First-principles data

| Formula | Symmetry | Case | Theory | Remark | Result |
|---|---|---|---|---|---|
| zinc-blende ZnS | F-43m | vacancy–H complex (v_S–H_i), charge +1, atom: Zn with 3 S at 2.25 Å, 2.9 Å from the defect | r2SCAN meta-GGA | - | QTAIM atomic charge of Zn in the ground state 0.91 e; Zn Bader charge variation ΔQ with respect to the perfect lattice -0.03 e |
| Nb4N3 | I4/mmm | Zn migration by the interstitial mechanism | r2SCAN meta-GGA | - | Bader charge on Zn at the saddle point -0.65 e; Zn magnetic moment at the saddle point 0 μB; saddle-point relaxation volume 16.7 Å3; shortest Zn-Nb interatomic distance at the saddle point 2.22 Å; shortest Zn-N interatomic distance at the saddle point 2.72 Å |
| amorphous Ta50C25N25 with one added Zn atom | - | initially placed in the largest voids and relaxed, averaged over sites | r2SCAN meta-GGA | a learned potential made the glass | Bader effective charge of Zn at its stable site, positive for electron loss 0.08 e; atomic volume of Zn at its relaxed site from Bader analysis 12.5 Å3; magnetic moment of Zn at rest 0 μB; distance from Zn to its nearest neighbor at rest 2.08 Å |
| V2N | P-31m | Zn_i diffusion | r2SCAN meta-GGA | - | Bader charge on Zn at the saddle point -0.37 e; Zn magnetic moment at the saddle point 0 μB; saddle-point relaxation volume 13.3 Å3; shortest Zn-V interatomic distance at the saddle point 2.13 Å; shortest Zn-N interatomic distance at the saddle point 2.50 Å |